Simulation summary

At the r²SCAN+rVV10 level, ordered Ga2.5Al1.5F11 (P1) shows an energy of formation of -3.2 eV per atom. At the r²SCAN level, Hf2Zr2NbC4N (R-3m) shows an energy of formation of -1.2 eV per atom. At the HSE level, Sr3AlN3 (C2/m) shows a computed least direct gap of 2.58 eV and a computed band gap with spin-orbit coupling of 2.35 eV. According to r²SCAN, CaPb2Sb2 (R-3m) has a volume of 34 Å³ per atom. At the r²SCAN+rVV10 level, GaHfSe3 (R3m) shows a volume of 25 Å³ per atom. At the HSEsol level, LiMg26Se26I (F-43m) shows a net moment of 0.0 μB per atom. According to LDA, Ca5YGe3 (Imm2) (compare: mixture) has a volume in LDA of 27.99 Å³ per atom and a formation energy in LDA of -0.645 eV per atom. According to r²SCAN, RbCu2TaS4 (C2/m) has a shear modulus of 24 GPa and a Young's modulus of 59 GPa.